We ran SevenNet-0+D3(BJ) (machine-learned potential) on monoclinic PbMn2Br6 (C2/m) and found that its lowest zone-center optical phonon frequency (negative if imaginary) is 23.81 cm-1. When a neutral gallium vacancy (V_Ga) (site 2 of 4) in orthorhombic Ga4N3As (Pmn2_1) (32 atoms per supercell) is calculated with r²SCAN, the mean radial shift ⟨Δr⟩ of the defect's first neighbours (negative if inward) is 0.189 Å and the largest host-atom relaxation distance is 0.298 Å.